DFT results

According to r²SCAN+rVV10, SrCs3Ge2Cl9 (P-3m1, no. 164) has an avg. Bader charge (Cs) of 0.89 e, an avg. Bader charge (Sr) of 1.59 e, an avg. Bader charge (Ge) of 1.20 e and an avg. Bader charge (Cl) of -0.74 e.
According to r²SCAN+rVV10 shifted to the HSE06 gap, DyNd3Tl4S8 (R-3m, no. 166) (remark: 4f levels left out) has a calculated absorption edge offset above Eg of 0.92 eV, a direct absorption onset at α = 10 μm⁻¹ of 3.79 eV, a 589 nm absorption coefficient due to k-conserving transitions of 0.00 per μm and an ideal solar cell efficiency η (thickness L = 0.5 μm, direct absorption) of 3.6 %.
According to r2SCAN, Fe2TaZr (P4/mmm, no. 123) has a N_4d(EF) of Zr in states/(eV·Zr atom) of 0.62, a N_5d(EF) of Ta in states/(eV·Ta atom) of 0.63 and a N_3d(EF) of Fe in states/(eV·Fe atom) of 0.51.
According to r2SCAN, ZnCuRuLa2 (P21/m, no. 11) has a N_5d(EF) of La in states/(eV·La atom) of 0.82, a N_4f(EF) of La in states/(eV·La atom) of 0.078, a N_4d(EF) of Ru in states/(eV·Ru atom) of 0.46, a N_3d(EF) of Cu in states/(eV·Cu atom) of 0.11 and a N_3d(EF) of Zn in states/(eV·Zn atom) of 0.008.